Computed values

* MgAg2AsSe4 [#82]: r2SCAN+rVV10 worst-axis ρ_0λ 128 ×10⁻¹⁶ Ω m²
* Tl4Bi2S5 (thallium bismuth sulfide) [#62]: r2SCAN+rVV10 shifted to the HSE06 gap calculated blueshift of the absorption onset from the bandgap 0.37 eV, direct-transition absorption onset at α = 10 × 10⁴ cm⁻¹ 2.16 eV, α_direct at λ = 589 nm 7.6 per μm, η_max of an ideal 0.5 μm thick solar cell (direct transitions only) 22.3 %
* Y-Mg-Pd compound Y3MgPd4 [#123]: r2SCAN DOS(E_F) 0.48 per eV per atom
* Nb2NiSi2 (niobium nickel silicide) [#71]: r2SCAN elastic modulus c11 366 GPa, elastic modulus c12 148 GPa, elastic modulus c13 125 GPa, elastic modulus c22 373 GPa, elastic modulus c23 118 GPa, elastic modulus c33 419 GPa
* Ni3GaGe3 (nickel gallium germanide) [#148]: r2SCAN partial DOS of Ni 3d states at E_F per eV and Ni atom 0.27, partial DOS of Ga 4s states at E_F per eV and Ga atom 0.045, partial DOS of Ga 4p states at E_F per eV and Ga atom 0.14, partial DOS of Ge 4s states at E_F per eV and Ge atom 0.032, partial DOS of Ge 4p states at E_F per eV and Ge atom 0.17
* KCoCl3 (potassium cobalt chloride) [#194]: r2SCAN+U Co–Cl nearest-neighbor distance 2.45 angstrom, K–Cl nearest-neighbor distance 3.46 angstrom
* Sr-Ca-Bi compound Sr3Ca2Bi4 [#14]: r2SCAN shifted to the HSE06 gap with spin–orbit coupling calculated blueshift of the absorption onset from the bandgap 0.14 eV, direct-transition absorption onset at α = 10 × 10⁴ cm⁻¹ 1.67 eV, α_direct at λ = 589 nm 28 per μm, η_max of an ideal 0.5 μm thick solar cell (direct transitions only) 3.6 %
* Cs2La2PaS6 (cesium lanthanum protactinium sulfide) [#12]: HSE06 calculated direct band gap 1.99 eV
* MnAg2SiS4 [#121]: r2SCAN avg. Bader charge (Ag) 0.44 e, avg. Bader charge (Mn) 1.25 e, avg. Bader charge (Si) 2.67 e, avg. Bader charge (S) -1.20 e
* Sn3Fe2ZnCu6S12 [#82]: r2SCAN m_e* (∥ ab) 0.48 m_0, c-axis electron effective mass 0.24 m_0
* Mg-In-Sn compound Mg4InSn3 [#47]: r2SCAN formation energy from the elements -0.1 eV/atom
* Tl2Pt5S6 [P21/c]: r2SCAN with spin–orbit coupling valence-band spin splitting 0.00 meV, VB spin-splitting coefficient α 0.00 eV Å, conduction-band spin splitting Δ_c 0.00 meV, spin-splitting coefficient α for conduction electrons 0.00 eV Å